HISS predicts that the Si vacancy-3H complex in the near-interface region of SiO₂ on strained Si₀.₇₅Ge₀.₂₅(001) matched to Si (3.5 Å into the Si0.75Ge0.25 from interface 1) (remark: one site in one model; one charge is only metastable; the same calculation in HSE06 missed its lab check) has a transition level above valence band of Si0.75Ge0.25 (+1/0) of -0.11 eV.